Simulation summary

formula, symmetry, case, functional, work function [eV]
hexagonal trinickel silicide, P6_3/mmc, "(20-21) surface plane, spin polarisation off", r2SCAN, 4.9